First-principles data

We ran hybrid DFT (HSE06) on Sr7ZnTi12O32 in No. 8 and found that its net magnetization is 0.00 Bohr magnetons per atom.
We ran DFT (r2SCAN) on ZrCu5Al7 in No. 44 and found that its net magnetization is 0.00 Bohr magnetons per atom.
When Sr3Bi2Se6 in No. 166 is calculated with r²SCAN+rVV10, the net magnetization is 0.00 Bohr magnetons per atom.
When Cd3BeTe4 in No. 215 is calculated with DFT (r2SCAN), the net magnetization is 0.00 Bohr magnetons per atom.
When Cu16GaB15Se32 in No. 82 is calculated with r²SCANh, the net magnetization is 0.00 Bohr magnetons per atom.
When Ba2PrGaS5 in Fmmm is calculated with DFT (r2SCAN) (remark: 4f moments left out), the net magnetization is 0.00 Bohr magnetons per atom.
When GeI2 (germanium diiodide) in No. 166 is calculated with r²SCAN+rVV10, the net magnetization is 0.00 Bohr magnetons per atom.
We ran hybrid DFT (HSE06) on MgZrN2 in No. 166 and found that its net magnetization is 0.00 Bohr magnetons per atom.
When Y2ZrN in No. 71 is calculated with r²SCAN+rVV10, the net magnetization is 0.00 Bohr magnetons per atom.
We ran DFT (r2SCAN) on Li4P2O7 (tetralithium pyrophosphate) in No. 2 and found that its net magnetization is 0.00 Bohr magnetons per atom.
We ran DFT (r2SCAN) on BaPtAl6 in No. 123 and found that its net magnetization is 0.00 Bohr magnetons per atom.
We ran DFT (r2SCAN) on CrFeP in No. 62 and found that its net magnetization is 0.00 Bohr magnetons per atom.
We ran DFT (PBEsol) on Li6Ag2Sn in No. 166 and found that its net magnetization is 0.00 Bohr magnetons per atom.
When BiO2 (bismuth tetroxide) in No. 15 is calculated with HSEsol, the net magnetization is 0.00 Bohr magnetons per atom.
We ran DFT (PBEsol) on Ti5Si4 in No. 62 and found that its net magnetization is 0.00 Bohr magnetons per atom.
When PrGaO3 (praseodymium gallate) in No. 62 is calculated with r²SCAN+rVV10 (remark: 4f moments left out), the net magnetization is 0.00 Bohr magnetons per atom.
When ZrRhSi2 in No. 62 is calculated with DFT (r2SCAN), the net magnetization is 0.00 Bohr magnetons per atom.
We ran r²SCAN+U on pseudobrookite ferric titanate and found that its net magnetization is 0.00 Bohr magnetons per atom.
We ran hybrid DFT (HSE06) on K3GaS3 in No. 14 and found that its net magnetization is 0.00 Bohr magnetons per atom.
When ordered MgGeAs1.5P0.5 in No. 5 is calculated with r²SCAN+rVV10, the net magnetization is 0.00 Bohr magnetons per atom.
We ran DFT (r2SCAN) on Ag3Au2Sn in Fddd and found that its net magnetization is 0.00 Bohr magnetons per atom.
When SrHgAs2O7 in No. 2 is calculated with DFT (r2SCAN), the net magnetization is 0.00 Bohr magnetons per atom.
When La3AcO4Cl4 in Pmm2 is calculated with r²SCAN+rVV10, the net magnetization is 0.00 Bohr magnetons per atom.
When Cu2MgSnTe4 in No. 121 is calculated with DFT (r2SCAN), the net magnetization is 0.00 Bohr magnetons per atom.
When ordered Zr0.25Ti0.75N in No. 65 is calculated with r²SCAN+rVV10, the net magnetization is 0.00 Bohr magnetons per atom.
We ran r²SCAN+rVV10 on ordered CdTe0.25S0.75 in No. 160 and found that its net magnetization is 0.00 Bohr magnetons per atom.
We ran r²SCANh on CdZn7(O2)8 in R-3 and found that its net magnetization is 0.00 Bohr magnetons per atom.
When Mg4MnO5 in No. 71 is calculated with hybrid DFT (HSE06), the net magnetization is 0.00 Bohr magnetons per atom.
We ran DFT (r2SCAN) on Lu8CoGe3O20 in P1 and found that its net magnetization is 0.00 Bohr magnetons per atom.
We ran DFT (r2SCAN) on Ti6C2N in No. 136 and found that its net magnetization is 0.00 Bohr magnetons per atom.
When TiNb4C4 in No. 87 is calculated with DFT (r2SCAN) (remark: the magnetic order is undecided), the net magnetization is 0.04 Bohr magnetons per atom.
When Ag12Zn12In11IrSe36 in No. 1 is calculated with r²SCAN+rVV10, the net magnetization is 0.00 Bohr magnetons per atom.